Crystal, Symmetry, Functional, Calculated minimum direct band gap [eV]
Cs2NaGaH6, #225, DFT (PBEsol), 1.563